Simulation summary

When ScHf2N3 (space group P-3m1, no. 164) is calculated with r2SCAN+rVV10, the density is 10.75 g/cm³, the energy above competing phases is 11 meV/atom, the cohesive energy is 7.45 eV/atom and the states at Fermi level is 0.24 per eV per atom.
We ran r2SCAN meta-GGA on MgSnAsP (space group I212121, no. 24) and found that its density is 3.93 g/cm³, its energy above competing phases is 3 meV/atom and its cohesive energy is 3.22 eV/atom.
We ran r2SCAN meta-GGA on Dion–Jacobson layered perovskite CsSr2Nb3O10 and found that its density is 5.17 g/cm³, its energy above competing phases is -13 meV/atom and its cohesive energy is 6.32 eV/atom.
We ran r2SCAN meta-GGA on IrS2 (space group Pnma) and found that its density is 8.43 g/cm³, its energy above competing phases is -51 meV/atom and its cohesive energy is 4.84 eV/atom. In experiments on it, the density is 8.43 g/cm³ (orthorhombic) and the cohesive energy is 4.77 eV per atom.
We ran r2SCAN meta-GGA on BaLaMgRuO6 (space group I-4, no. 82) and found that its density is 6.53 g/cm³, its energy above competing phases is 14 meV/atom and its cohesive energy is 5.76 eV/atom.
We ran r2SCAN meta-GGA on Ag2MgGeSe4 (space group I-4, no. 82) and found that its density is 5.05 g/cm³, its energy above competing phases is 11 meV/atom and its cohesive energy is 3.23 eV/atom.
When Rb2Se3 (space group Cmc21) is calculated with r2SCAN+rVV10, the density is 4.10 g/cm³, the energy above competing phases is -39 meV/atom and the cohesive energy is 2.92 eV/atom.
When defect chalcopyrite zinc gallium selenide is calculated with r2SCAN meta-GGA, the density is 5.10 g/cm³, the energy above competing phases is -27 meV/atom and the cohesive energy is 3.23 eV/atom. As measured, it has a density of 5.21 g/cm³ (defect chalcopyrite, structure type marked uncertain).
We ran revTPSS on Co6Al19 (space group C2/m, no. 12) and found that its density is 4.07 g/cm³ and its states at Fermi level is 0.29 per eV per atom.
We ran r2SCAN meta-GGA on Ti3SiC (space group Pm-3m, no. 221) and found that its density is 4.38 g/cm³, its cohesive energy is 5.90 eV/atom and its states at Fermi level is 0.868 per eV per atom.
When Zr2CdSn3 (space group Pmma, no. 51) (NM calculation) is calculated with r2SCAN meta-GGA, the density is 7.99 g/cm³, the cohesive energy is 4.09 eV/atom and the states at Fermi level is 0.438 per eV per atom.
When Pd2PtCu (space group Cmmm) is calculated with r2SCAN meta-GGA, the density is 13.73 g/cm³, the energy above competing phases is -6 meV/atom, the cohesive energy is 4.55 eV/atom and the states at Fermi level is 0.97 per eV per atom.
We ran r2SCAN meta-GGA on Rb2InGe4As7 (space group Amm2, no. 38) and found that its density is 4.58 g/cm³, its energy above competing phases is 202 meV/atom, its cohesive energy is 2.91 eV/atom and its states at Fermi level is 0.40 per eV per atom.
We ran r2SCAN meta-GGA on La2RhAl4Si2 (space group I4/mmm) and found that its density is 4.92 g/cm³, its energy above competing phases is 25 meV/atom, its cohesive energy is 4.88 eV/atom and its states at Fermi level is 0.36 per eV per atom.
When tau-manganese aluminum is calculated with r2SCAN meta-GGA, the density is 4.90 g/cm³, the energy above competing phases is -66 meV/atom, the cohesive energy is 3.74 eV/atom and the states at Fermi level is 0.36 per eV per atom. Measurements on MnAl (τ (L1_0), P4/mmm) find a density of 5.2 g/cm³.
We ran r2SCAN meta-GGA on Na4TeO5 (space group P-1, no. 2) and found that its density is 4.10 g/cm³, its energy above competing phases is -80 meV/atom and its cohesive energy is 3.78 eV/atom.
We ran r2SCAN meta-GGA on HfOsAs (space group F-43m, no. 216) and found that its density is 12.96 g/cm³, its energy above competing phases is 400 meV/atom, its cohesive energy is 6.15 eV/atom and its states at Fermi level is 0.95 per eV per atom.
When La2O2(O2) (space group C2/m, no. 12) is calculated with r2SCAN meta-GGA, the density is 6.06 g/cm³ and the energy above competing phases is -71 meV/atom.
When CaNiF6 (space group R-3) is calculated with r2SCAN meta-GGA, the density is 3.46 g/cm³, the energy above competing phases is -95 meV/atom and the cohesive energy is 4.18 eV/atom.
When La2Cu7Ga3 (space group P2/m, no. 10) is calculated with r2SCAN meta-GGA, the density is 7.89 g/cm³, the energy above competing phases is 15 meV/atom, the cohesive energy is 3.97 eV/atom and the states at Fermi level is 0.43 per eV per atom.
We ran r2SCAN meta-GGA on hexagonal close-packed manganese metal (NM calculation) and found that its density is 8.76 g/cm³, its cohesive energy is 2.69 eV/atom and its states at Fermi level is 1.205 per eV per atom. In experiments on Mn (I-43m), the density is 7.3 g/cm³ (300 K) and the cohesive energy is 285 kJ/mol (heat of atomization).
When Ag2InGaSe4 (space group I-42m) is calculated with r2SCAN meta-GGA, the density is 5.64 g/cm³, the energy above competing phases is 21 meV/atom and the cohesive energy is 3.15 eV/atom.
When NaMg32Pt16Sn15 (space group Fmm2, no. 42) is calculated with DFT (PBEsol), the density is 7.64 g/cm³, the energy above competing phases is 26 meV/atom and the states at Fermi level is 0.18 per eV per atom.
When ordered Mg0.125Zn0.875HfF6 (space group R-3, no. 148) is calculated with PBE0, the density is 4.50 g/cm³ and the energy above competing phases is 0 meV/atom.